Within r2SCAN+rVV10, orthorhombic LiSrNi$_{2}$N$_{2}$ [Amm2] is found to have a density of 4.46 g/cm³, an energy above competing phases of 111 meV/atom, a cohesive energy of 4.21 eV/atom and a states at Fermi level of 0.35 per eV per atom.
Within r2SCAN meta-GGA, cubic ZrIr$_{3}$B [Pm$\bar{3}$m] is found to have a density of 15.78 g/cm³, an energy above competing phases of 193 meV/atom, a cohesive energy of 7.27 eV/atom and a states at Fermi level of 0.07 per eV per atom.
Within r2SCAN meta-GGA, Y2MgRu2 [Immm] is found to have a density of 6.36 g/cm³, an energy above competing phases of 20 meV/atom, a cohesive energy of 4.77 eV/atom and a states at Fermi level of 0.69 per eV per atom.
Within r2SCAN meta-GGA, TiGeO3 [R-3] is found to have a density of 3.86 g/cm³, an energy above competing phases of 94 meV/atom and a cohesive energy of 5.86 eV/atom.